Task: estimate the r2SCAN-D4//ωB97X-D3(BJ) result for the gas-phase dissociative electron attachment e⁻ + SnMe3(NEt2) → SnMe2(NEt2)⁻ + CH3 (remark: not checked against measurements).
Answer: thermodynamic energy threshold E$_{thr}$ at 0 K 0.87 eV

Task: estimate the r2SCAN + Kubo-Greenwood on PBEsol geometries result for S randomly substituted for C in tantalum monocarbide in Fm$\bar{3}$m (12.0 defects per 100 lattice sites, i.e. 24% of the C sublattice, static lattice, directionally averaged) (remark: not checked against measurements).
Answer: residual resistivity ρ$_{0}$ 99.7 μΩ-cm and specific residual resistivity of the defects ρ$_{0}$/c 8.3 μΩ cm per % of sites

Task: estimate the HSE06 on r2SCAN geometries result for a Ga atom (neighbours O at 1.84, 1.89, 1.95, 1.97 and 2.20 Å; nearest metal Ga at 2.74 Å; 4.44 Å from the defect) at an O vacancy (charge +1; the missing O was bonded to 3 Ga; nearest metals Ga at 1.7 Å, Ga at 1.9 Å, Ga at 2.1 Å, Ga at 3.0 Å and Ga at 3.5 Å) in amorphous Ga2O3 (remark: not checked against measurements; a learned potential made the glass; this method's Ga and In couplings were 30 to 70% too small in two measured radicals; the isotropic part lacks core polarization; this form is never the stable one in HSE06).
Answer: Fermi contact term of the ⁶⁹Ga nucleus 66.1 MHz, ⁶⁹Ga hyperfine tensor eigenvalue closest to zero 62.8 MHz, principal value of A(⁶⁹Ga) with the second-largest magnitude 63.0 MHz and principal ⁶⁹Ga hyperfine coupling constant of largest magnitude 72.5 MHz

Task: estimate the PBEsol on rescaled r2SCAN geometries result for H in an interstitial position in tantalum hemicarbide in P$\bar{3}$m1 (H$_{2}$ partial pressure of 1 bar, provided no compound precipitates) (remark: not checked against measurements; beyond the dilute limit, so only a formal value).
Answer: log₁₀ c$_{eq}$ (dissolved H atoms per host atom, T = 100 °C) 2.7, log₁₀ c$_{eq}$ (dissolved H atoms per host atom, T = 400 °C) -0.1 and log₁₀ c$_{eq}$ (dissolved H atoms per host atom, T = 800 °C) -1.4

Task: estimate the HSE06 on r2SCAN geometries result for an In atom (bonded to 5 O; 2.72 Å from the defect) at an O vacancy holding two H (charge +2; as one H on metal and a hydroxyl; the missing O was bonded to 2 In and 2 Zn; nearest metals Zn at 1.9 Å, Zn at 2.0 Å, In at 2.3 Å, In at 2.7 Å and Ga at 3.5 Å) in amorphous InGaZnO4 of low density (5.24 g/cm³) (remark: such values missed their lab check, which had only other elements; a learned potential made the glass).
Answer: ¹¹⁵In NQCC (C_Q) 268 MHz

Q: What does PBEsol give for the band of the symmetric C-H stretch of CH3 bonded to N (one mode per cell) at the reacting site after the step SiMe3(NMe2) → SiMe3* + NMe2* on clean ($\bar{1}$11) facet of m-HfO$_{2}$ (cell area 1.3 nm²) (remark: the product may have lower forms)?
A: The average bond length for the stretching mode is 1.109 angstrom.

Task: estimate the HSE06 result for polar orthorhombic (Pca21) HfO$_{2}$ with Ce on 3.12% of the cation sites (fully relaxed, one Hf$_{31}$CeO$_{64}$ special quasirandom structure (SQS), single-domain, x_1 along the long axis and x_3 along P, with P referenced to fluorite) (remark: not checked against measurements).
Answer: 33 component of the piezoelectric strain tensor d -1.8 pm/V, 31 component of the piezoelectric strain tensor d -3.8 pm/V, 32 component of the piezoelectric strain tensor d -1.5 pm/V, 15 component of the piezoelectric strain tensor d -3.3 pm/V, 24 component of the piezoelectric strain tensor d 5.5 pm/V and d$_{33}$,f of a substrate-clamped film along the c axis -3.25 pm/V

Task: estimate the HSE06//r2SCAN+rVV10 result for the removal of one surface atom as SiCl4(g) on Cl-covered Si(100) at 5.1 Cl atoms/nm², starting from the clean p(2×2) buckled-dimer surface (1.18 nm² surface cell) (remark: not checked against measurements; an upper bound).
Answer: lowest removal energy found among the sites, with any ligands supplied by the surface 5.45 eV

Task: estimate the r2SCAN+rVV10 result for the reaction O-H* + Ru(EtCp)2 → O-Ru(EtCp)* + EtCpH (first ligand exchange) on hydroxyl-covered α-Al$_{2}$O$_{3}$(0001) surface bearing 15.3 bridging OH groups nm⁻² (1.37 nm² surface cell).
Answer: ZPE correction to the activation barrier, relative to the adsorbed state -0.04 eV, zero-point energy correction to the transition-state energy relative to the separated reactants -0.03 eV, ZPE correction to the adsorption energy of the unreacted adsorbed state 0.01 eV and change in the reaction energy on including ZPE, for separated reactants going to separated products -0.05 eV

Task: estimate the RPBE result for a substitutional Mn atom in iridium (remark: the same calculation in PBEsol missed its lab check).
Answer: isotropic elastic dipole (positive for lattice expansion) -3.4 eV

Q: What does r2SCAN+rVV10 give for one Sn atom on free-standing graphene with a trivacancy (at the transition state for passing through)?
A: The distance from the sheet's mid-plane is 0.01 angstrom, the QTAIM charge of Sn is 1.62 e, the Hirshfeld moment on Sn is 0.00 μB, the N↑ − N↓ is 0 μB, the distance of closest approach between Sn and C atoms is 2.03 angstrom and the E$_{def}$(sheet) is 3.48 eV.

Task: estimate the r2SCAN+rVV10 result for the reaction Si-O + H2O → Si-OH + H-O of one molecule with one Si-O bond in Si$_{28}$B$_{6}$P$_{4}$O$_{75}$ model of BPSG with three B and two P for every 14 Si (site-averaged over 3 representative bonds) (remark: this method missed its lab check on reaction energies; the glass is a bond-switching model).
Answer: product-state energy with the free molecule plus empty glass as the zero of energy (negative = more stable) 0.23 eV

Task: estimate the r2SCAN+rVV10 result for the reaction O-Hf(C5H5)(NMe2)2* + MeOH → O-Hf(C5H5)(NMe2)(OMe)* + HNMe2 (co-reactant's ligand exchange; following O-H* + HfCp(NMe2)3 → O-Hf(C5H5)(NMe2)2* + HNMe2; the grafted Hf is bonded to one O of the surface) on low-cristobalite SiO$_{2}$(101) with 4.9 single silanol groups per square nanometre (1.63 nm² surface cell) (remark: the saddle covers only part of the step).
Answer: R(Hf-O) in the transition-state geometry, new bond 4.16 angstrom, R(H-O) in the transition-state geometry, new bond 3.01 angstrom, R(H-N) in the transition-state geometry, new bond 1.25 angstrom, R(O-H) in the transition-state geometry, shorter of the two bonds broken 0.97 angstrom, TS bond length of the longer of the two O–H bonds that are cleaved 1.25 angstrom and R(Hf-N) in the transition-state geometry, bond broken 2.19 angstrom

Q: What does B3LYP-D4/C-PCM give for the third transition state in the aqueous cleavage of the Ge-Sn bond of GeF3-SnH3 (a cluster model of GeSn) by HF2⁻ (3 further explicit waters, etchant at 1 mol/L, associative path; at this point: Ge-Sn breaks)?
A: The Ge-Sn bond distance (bond to the leaving group) is 4.046 angstrom and the imag. freq. (abs. value) is 47 1/cm.

Task: estimate the r2SCAN result for gallium(III) nitride in P6$_{3}$mc (WZ structure, constant hydrostatic P = 4 GPa, tension ∥ [2$\bar{1}$$\bar{1}$0], other σ$_{ij}$ relaxed, σ and ε referenced to the hydrostatic state at P).
Answer: interatomic distance of the most elongated Ga-N neighbor pair at 0% strain in tension 1.936 angstrom, interatomic distance of the most elongated Ga-N neighbor pair at 1% strain in tension 1.941 angstrom, interatomic distance of the most elongated Ga-N neighbor pair at 2.5% strain in tension 1.949 angstrom, interatomic distance of the most elongated Ga-N neighbor pair at 5% strain in tension 1.964 angstrom, interatomic distance of the most elongated Ga-N neighbor pair at 7.5% strain in tension 1.981 angstrom and interatomic distance of the most elongated Ga-N neighbor pair at 10% strain in tension 2.000 angstrom

Task: estimate the r2SCAN on HSE06 geometries result for a substitutional Cu impurity at the Ti site in rutile (titania) (charge +2, spin 5/2, about C1 symmetry, nucleus: O with 3 Ti at 1.91 to 2.03 Å, 3.51 Å from the atom with the most spin, mean of 2 alike) (remark: a lower, rearranged state exists; the sign means little, as η is near 1).
Answer: e²qQ/h for ¹⁷O 1.07 MHz

Task: estimate the r2SCAN on r2SCAN+rVV10 geometries result for a C atom (in CO; bonded to O, and to 3 Rh of the surface) of the adsorbed product of the step Ru(dmbd)(CO)3 → Ru(dmbd)(CO)2* + CO* (dmbd = 2,3-dimethylbutadiene) on bare Rh(111) (coverage 1.01 per nm²) (remark: the product may have lower forms).
Answer: Bader charge on C in the ground state 0.75 e, Bader charge of C with the core hole (hole charge included) 0.04 e and increase in the adsorbate's Bader electron population with the core hole (an overestimate of the charge transfer) 1.17

Q: What does a collision-limit estimate on CCSD(T)//PBE0-D3(BJ) give for the gas-phase reaction MoO3 → MoO2 + O (remark: not checked against measurements; a large T1 diagnostic)?
A: The log10(k∞,max/s⁻¹) at 200 °C is -45.1, the log10(k∞,max/s⁻¹) at 300 °C is -34.1 and the log10(k∞,max/s⁻¹) at 400 °C is -26.4.

Q: What does HSE06 (relaxed in HSE06) give for H at an interstitial site in amorphous In-Ga oxide (In:Ga = 1:1 at. ratio) (E$_{F}$ at CBM, ½H$_{2}$ as reference state, 180-atom structure no. 4) (remark: a learned potential made the glass; not checked against measurements)?
A: The ΔE$_{f}$ of the most stable configuration among the sites, q = +1 is -1.14 eV and the lowest formation energy over sites at charge -1, considering only hydride configurations at -1 is 0.53 eV.

Task: estimate the LDA result for rutile TiO$_{2}$ with 1 Al_Ti and 1 H_i per 8-f.u. cell ((110) film strained to lattice-match RuO$_{2}$, minimum-energy configuration among those sampled, P1 space group) (remark: not checked against measurements).
Answer: strain-induced energy change ΔE from the zero-stress state 95.6 meV per formula unit, average biaxial stress (+ tensile, − compressive) 5.8 GPa, in-plane strain ε$_{a}$ imposed through the basal lattice constant (tensile > 0) -2.40 % and c-parameter misfit strain imposed on the film plane (+ tensile, − compressive) 5.62 %

Task: estimate the r2SCAN result for vacancy-mediated Li diffusion in tungsten carbide in P$\bar{6}$m2 (substitutional on the W site, paired with V_W) (remark: this method missed its lab check).
Answer: diffusion activation energy at constant vacancy concentration 2.32 eV

Task: estimate the HSE06 result for a substitutional Cr impurity at the Y site in Al$_{3}$YN$_{4}$ in Cm (chemically ordered alloy) (remark: less sure for a partly filled d or f shell; the host's gap may be too narrow; this method missed its lab check).
Answer: (+/2+) level relative to the valence band maximum 0.58 eV, (+/2+) level's depth below the conduction band minimum 3.16 eV, (0/+) level relative to the valence band maximum 2.20 eV, (0/+) level's depth below the conduction band minimum 1.54 eV, (-/0) level relative to the valence band maximum 3.19 eV and (-/0) level's depth below the conduction band minimum 0.55 eV

Q: What does optB88-vdW//r2SCAN+rVV10 give for bis(tert-butylimido)bis(dimethylamido)molybdenum adsorbed on a full inhibitor layer of acetic acid (bound by AcOH → C2H3O* + O* + ½ H2; 3.9 per nm²) on bare Mo(110) (1.54 nm² cell) (remark: not checked against measurements)?
A: The energy of molecular adsorption, with negative values meaning bound is -1.21 eV.

Task: estimate the PBE0-D3(BJ) result for the gas-phase reaction Ti(tBu)Cl3 → TiHCl3 + Me2C=CH2 (remark: not checked against measurements).
Answer: ΔH_298K for the reaction 145.4 kJ mol⁻¹ and entropy of reaction at 298 K and 1 bar 170 J/(mol K)

Q: What does r2SCAN+rVV10 give for a bilayer of WSSe (S-W-Se from the bottom) sliding from AbA BcB to AbA CaC stacking (sites lettered from the bottom, anions in capitals)?
A: The a (constrained to the monolayer lattice constant a$_{ML}$) is 3.237 angstrom.

Q: What does scalar-relativistic MP2 give for an isolated Sr⁰–Nb⁰ atom pair (lowest potential curve found, separated-atom asymptote set to zero) (remark: not checked against measurements)?
A: The E$_{int}$ at R = 0.9 Å is 312.9 eV, the E$_{int}$ at R = 1 Å is 201.8 eV, the E$_{int}$ at R = 1.1 Å is 131.7 eV, the E$_{int}$ at R = 1.2 Å is 86.27 eV, the E$_{int}$ at R = 1.3 Å is 56.69 eV and the E$_{int}$ at R = 1.4 Å is 37.28 eV.

Q: What does r2SCAN+rVV10 on rescaled rev-vdW-DF2 geometries give for Ti_Si in δ-Ni$_{2}$Si(100) (Ni termination, depth 3.5 Å) (unit cell with b < a < c) (remark: the same calculation in rev-vdW-DF2 missed its lab check on pure metals; the clean slab may be magnetic)?
A: The Ti-for-Si substitution energy vs. solid titanium and silicon is 0.74 eV.

Q: What does PBE0-D3(BJ) on r2SCAN+rVV10 geometries give for the reaction Si-O + HF → Si-F + H-O of one molecule with one Si-O bond in phosphosilicate glass with one P to eight Si (modelled as Si32P4O74) (at one 1.62 Å bond picked as typical, with the attacked Si bonded to 4 O, and the leaving O to 2 Si at an angle of 148° to the bond) (remark: the same calculation in r2SCAN+rVV10 missed its lab check on reaction energies; the glass is a bond-switching model)?
A: The product-state energy with the free molecule plus empty glass as the zero of energy (negative = more stable) is 0.28 eV.

Q: What does r2SCAN + Boltzmann transport with electron-phonon scattering give for barium metal-I (remark: this method missed its lab check on Hall coefficients for a constant mean free path; the structure isn't fully relaxed)?
A: The ordinary low-field Hall coefficient R$_{H}$ at 295 K (negative for electrons) is 12.9 ×10⁻¹⁰ m³/C and the lattice-scattering-limited Hall mobility at 295 K is 53 cm²/Vs.

Task: estimate the r2SCAN+rVV10//rev-vdW-DF2 result for the elementary step *C$_{6}$H$_{6}$ → *cyclo[CCHCHCHCHCH] + *H on the Ru(10$\bar{1}$1) facet (remark: the same calculation in rev-vdW-DF2 missed its lab check).
Answer: forward barrier E$_{a}$,fwd, referenced to the adsorbed reactant 0.60 eV and transition-state energy referenced to the vapour-phase reactant -2.48 eV

Task: estimate the r2SCAN-D4//ωB97X-D3(BJ) result for the gas-phase dissociative ionization e⁻ + nPrCHO → CH2CHO⁺ (rearranged) + C2H5 + 2 e⁻ (parent molecule: butanal).
Answer: thermodynamic energy threshold E$_{thr}$ at 0 K 12.33 eV

Q: What does r2SCAN give for an extra Cu atom in amorphous La2Hf2O7 (charge -1, mean over cells' lowest sites) (remark: this method missed its lab check; a learned potential made the glass)?
A: The NN distance around Cu is 2.12 angstrom.